DFT results

the aqueous cleavage of the Ga-N bond of Ga(OH)2(H2O)-NHGa(OH)2(H2O) (a cluster model of GaN) by water (3 further explicit waters, in pure water, hydrolysis) was studied in LC-ωPBE-D3(BJ)/SMD//B3LYP-D4 (remark: this method missed its lab check; the metal has fewer neighbors than in many solids, so may react far more easily than its film; the metal may hold too few waters; ωB97M-V's barriers on metals are below measured ones; forms with a further bridge, which can be much lower, were left out), where its ΔG‡ at 25 °C (maximum rise in G from the reactants or any prior minimum) equals 68.6 kJ mol⁻¹ and its base-10 logarithm of the per-bond Eyring rate (s⁻¹) in neat water at 25 °C equals 0.8.